DFT results

crystal & case & method & remark & +2/+1 trap level above the valence band edge of amorphous In$_{2}$O$_{3}$ [eV] & +2/0 trap level above the valence band edge of amorphous In$_{2}$O$_{3}$ [eV] \\
\hline
an O vacancy near the interface of amorphous HfO2 on amorphous In2O3 & 5.4 Å into the amorphous HfO2 from interface 1 & HISS & one site in one model; one charge is only metastable; a nearby site is lower; a lower state of another sort isn't counted; a lower structure may be missing; the same calculation in HSE06 missed its lab check & 4.09 & 3.79 \\